At the HSE06 level, Zr on Si's site next to Zr on Si's site in alpha-quartz SiO2 (space group P3221) (charge +1, spin 1/2, about C1 symmetry, nucleus: Zr with 6 O at 1.90 to 2.83 Å, part of the defect, 2.17 Å from the atom with the most spin) (remark: the isotropic part is numerically unsure by about 3 MHz; the isotropic part lacks core polarization) shows an isotropic component of the ⁹¹Zr hyperfine tensor of 19.1 MHz.
According to r2SCAN+rVV10, the reaction Si-C + CH3OH → Si-OCH3 + H-C of one molecule with one Si-C bond in SiBCN glass (H atomic fraction 8%, model stoichiometry Si28B24N54C8H10) (at one 1.9 Å bond picked as typical, with the attacked Si bonded to 2 N and 2 C, and the leaving C to 2 B and 2 Si at angles of 95°, 115° and 130° to the bond) (remark: the glass is a bond-switching model; this glass's gap and easiest reactions may be those of defects; the attacked bond doesn't fully break) has a calculated Γ-point band gap of the cell at the transition state of 2.51 eV and a calculated zone-center band gap of the reacted supercell of 2.37 eV.
At the r2SCAN level, P on In's site next to Sn on In's site in zinc-blende InP (space group F-43m) (charge +1, Cs symmetry, local vibrational mode: the 7th highest of 11, mostly of atoms other than the defect's P, in a phonon gap) (remark: its lab check passed, but had no case like this) shows a ν_harm of 267 cm-1.
At the r2SCAN level, the Mn–F complex (MnGa–FN) in wurtzite gallium nitride (space group P63mc) (net spin 4 μB at charge +2 and 5 μB at charge +1) shows a configuration coordinate displacement ΔQ for the +2/+1 transition of 1.68 amu^½ Å and a maximum displacement of any atom between the q = +2 and q = +1 geometries of 0.16 Å.
At the r2SCAN+rVV10 level, the ligand transfer F* + SiHCl(CH3)2 → H* + SiFCl(CH3)2, which hands H to a top Zr atom (originally bonded to 5 F and 3 O) on fluorinated monoclinic ZrO2(-111), with 18.0 F per nm² (1.33 nm² cell) (remark: the product has a lower form; the starting site has a lower form; the surface is metastable, as it has a lower form) shows a ΔE_ZPE for the reaction, from isolated reactants to isolated products of -0.02 eV.
At the RPBE level, Si diffusion along the coincidence interface of Mo(110) with β-Si3N4(0001) (matched at 15:2 surface cells, rotated by 19.5°, Si3N4 strained by 3.6% and 1.5%) (remark: the same calculation in r2SCAN missed its lab check; an idealized interface) shows a relative energy of substitutional Si, referenced to the most stable Si state there of 0.00 eV, an energy of the Si_Mo–V_Mo pair relative to the most stable Si state there of 0.64 eV and an excess energy of interstitial or interstitialcy Si over the most favorable Si state there of 0.82 eV.
According to LAK on r2SCAN geometries, an O atom (bonded to 2 In and 2 Ga; to 2 In and 1 Ga without the defect; 3.25 Å from the defect) at an O vacancy holding one H (charge -1; as H on metal; the missing O was bonded to 2 In and 1 Ga; nearest metals Ga at 1.7 Å, In at 1.8 Å, In at 2.2 Å, Ga at 3.1 Å and Ga at 3.4 Å) in non-crystalline In–Ga–Zn oxide with [In]:[Ga]:[Zn] = 3:2:1 (remark: such values missed their lab check; a learned potential made the glass; it may ionize in a larger cell; metals trap two of the electrons, and in HSE06 such forms are almost never as stable as charge +1) has an electric quadrupole coupling constant C_Q of the O-17 nucleus of -2.29 MHz.
According to HSE06 on r2SCAN+rVV10 geometries, an unsupported 6-cation-layer (101) slab cleaved from ferroelectric o-Hf0.5Zr0.5O2 (Pca21) (polar axis c, Hf and Zr in alternate planes, with 3 H2O taken up on each face and 1 × (H⁺ taken off on the positive face and H⁺ added on the negative face) per 37 Å² cell) (remark: not checked against measurements; the bare film is only metastable) has a reaction energy ΔE_rxn for H2O uptake (per cell, bare-film reference, negative if downhill) of -7.996 eV.